| compound | space group | system | functional | result |
|---|---|---|---|---|
| TiPt8 | I4/mmm, tetragonal | +0.5% uniaxial strain along [001] | PBEsol | calculated band gap 0.00 eV |
| Tl2MnSnTe4 | I-42m, tetragonal | +2% biaxial strain in the (001) plane | PBEsol+DMFT | largest lasting moment of a d shell in the paramagnet 4.800 μB; largest instantaneous moment of a d shell 4.821 μB |
| Co2Pt3Ni2 | Cm, monoclinic | - | PBEsol | density of states within about 0.2 eV of the Fermi level 1.234 states/eV per atom; spin polarisation near the Fermi level -54.32 %; largest spin moment on one atom 1.871 μB |
| LaTaN2O | P3221, trigonal | - | AM05 | formation energy -2.18 eV/atom |